{"compound": "Cs3(B12H12)Br(11-20) surface", "space_group": "R-3m", "system": "outermost layer half a layer of Cs, subsurface 2 H, from the bulk band edges", "method": "hybrid DFT (HSE06)", "electron affinity [eV]": -0.05}
{"compound": "CoSbS(110) surface", "space_group": "P213", "system": "outermost layer CoSbS, subsurface Co, from the bulk band edges", "method": "DFT (r2SCAN)", "electron affinity [eV]": 4.65}